Simulation summary

r2SCAN+rVV10 predicts that rhombohedral Rb4Pu3ZrS8 (space group R-3m, rhombohedral) has a saturation magnetic polarisation Js of 0.43 T and a spin polarization at the Fermi level of 100 %.